Calculated properties

TiVRhGa (#216) by MACE-MPA-0 (machine-learned potential) → volume 14.2 Å³/atom
Sn2AsTe (R-3m) by optB86b-vdW → volume 27.6 Å³/atom
ordered In0.8Al0.2P (#160) by PET-OMAD-S (machine-learned potential) → volume 24.4 Å³/atom
ordered Sn0.25Si0.75 (#8) by r2SCAN meta-GGA → volume 23.4 Å³/atom